Simulation summary

With r²SCAN, we obtain for the (1-10) surface plane of Gd5Te7 [P-1] a work function of 3.94 eV.
Calculations on rhombohedral GeSe with r2SCAN+D4 yield a net magnetic moment of 0.00 μB per atom.